Computed values

When a single O vacancy in the near-interface region of an amorphous Al₂O₃/(2̄01)-oriented β-Ga₂O₃ structure (3.4 Å into the amorphous Al2O3 from interface 2, at a site bonded to 3 Al) is calculated with HISS (remark: one site in one model; a nearby site is lower; a lower state of another sort isn't counted; a lower structure may be missing; the same calculation in HSE06 missed its lab check), the transition level above valence band of β-Ga2O3 (+2/0) is 5.08 eV.